{"compound": "BiCs3Sb2O6", "space_group": "P-3m1, trigonal", "method": "r²SCAN", "volume [Å³ per atom]": 23.0}
{"compound": "VEuSiO5", "space_group": "P-1, triclinic", "method": "r2SCAN+U", "volume [Å³ per atom]": 11.7}
{"compound": "Pd4Sc4Y5", "space_group": "I4/m, tetragonal", "method": "r²SCAN", "volume [Å³ per atom]": 24.2}
{"compound": "GaAgSr4", "space_group": "P4/mmm, tetragonal", "method": "r²SCAN", "volume [Å³ per atom]": 37.7}
{"compound": "MnBeTlS3", "space_group": "Cmcm, orthorhombic", "method": "r²SCAN", "volume [Å³ per atom]": 20.5}
{"compound": "GdRbTe2O8", "space_group": "C2/c, monoclinic", "method": "r²SCAN", "volume [Å³ per atom]": 13.6}
{"compound": "SnAl3Ga2Ca5", "space_group": "P-6m2, hexagonal", "method": "r²SCAN", "volume [Å³ per atom]": 24.5}
{"compound": "ordered LaCuGe0.5Si0.5", "space_group": "P-6m2, hexagonal", "method": "r²SCAN", "volume [Å³ per atom]": 21.8}
{"compound": "PuNa2RbI6", "space_group": "R3, rhombohedral", "method": "r2SCAN+U", "volume [Å³ per atom]": 44.0}
{"compound": "Tl2Cu3AcF12", "space_group": "R-3m", "method": "r²SCAN", "volume [Å³ per atom]": 14.9}
{"compound": "Pd8Cr2V", "space_group": "C2/m, monoclinic", "method": "r²SCAN", "volume [Å³ per atom]": 14.7}
{"compound": "LaBaCsCl6", "space_group": "P-31c, trigonal", "method": "r2SCAN+rVV10", "volume [Å³ per atom]": 39.2}
{"compound": "Ag3Ni2La", "space_group": "P6/mmm, hexagonal", "method": "r²SCAN", "volume [Å³ per atom]": 18.1}
{"compound": "YbNiGe", "space_group": "Pnma", "method": "r²SCAN", "volume [Å³ per atom]": 17.2}
{"compound": "Ce2At3Br3", "space_group": "P-6, hexagonal", "method": "r2SCAN+rVV10", "volume [Å³ per atom]": 35.6}
{"compound": "AlCaAs", "space_group": "Pnma, orthorhombic", "method": "r²SCAN", "volume [Å³ per atom]": 23.7}